## α-PbO2-type tin dioxide (Pbcn), (100)-oriented surface, 9.6 Å thin film
rigid-ion Morse (force field) results
surface formation energy: 2.64 J m-2

## AlGaInN3 (Cm), (010)-oriented surface, 9.8 Å thin film
PET-MAD-S 1.6 (machine-learned potential) results
surface formation energy: 1.78 J m-2